[DFT (LDA)] Mg₂Be₄Se₃Te₃ (space group P3m1, trigonal), lattice parameters set to Cd₂Be₄Se₃Te₃ values: hole mass (harmonic mean over directions) = 0.443 m_e
[DFT (LDA)] Al₄GeSb₂Se (space group I-42m, tetragonal): hole mass (harmonic mean over directions) = 0.201 m_e
[DFT (LDA)] XeF2 (space group I4/mmm), +0.75% uniaxial strain along [001]: hole mass (harmonic mean over directions) = 1.134 m_e, energy relative to the unstrained cell = 0.122 meV/atom, uniaxial stress, positive in tension = 0.427 GPa
[rev-vdW-DF2] SnPSe (space group Pnna, orthorhombic): hole mass (harmonic mean over directions) = 0.451 m_e
[DFT (r2SCAN)] Li4B4TeSSe6 (space group P1): hole mass (harmonic mean over directions) = 0.401 m_e
[GLLB-SC] montroydite (mercuric oxide) (space group Pnma, orthorhombic): hole mass (harmonic mean over directions) = 1.501 m_e
[DFT-PBEsol] InGaAl₅N₇ (space group R3m, rhombohedral): hole mass (harmonic mean over directions) = 0.740 m_e, shear modulus (Hill average) = 99.87 GPa, Young's modulus (Hill average) = 254.1 GPa, elastic constant C11 = 349.4 GPa, elastic constant C12 = 113.5 GPa
[DFT-PBEsol] Sc₂In₂BN₅ (space group R3m, rhombohedral): hole mass (harmonic mean over directions) = 0.689 m_e
[r2SCAN+D4] C₁₈H₁₄O₂Se₂ (space group P-1, triclinic), ε_biax = +1.5% in the (001) plane: hole mass (harmonic mean over directions) = 1.309 m_e, energy relative to the unstrained cell = 0.256 meV/atom, mean in-plane stress, positive in tension = 0.235 GPa
[DFT-PBEsol] strontium nickelate (space group P6₃mc, hexagonal): hole mass (harmonic mean over directions) = 3.740 m_e, shear modulus (Hill average) = 24.05 GPa, Young's modulus (Hill average) = 65.80 GPa, elastic constant C11 = 166.6 GPa, elastic constant C12 = 52.50 GPa
[mBJ] LiAgScAlS4 (space group I-4): hole mass (harmonic mean over directions) = 2.399 m_e
[SG4] MgY₂SnO₆ (space group P-6m2, hexagonal): hole mass (harmonic mean over directions) = 1.450 m_e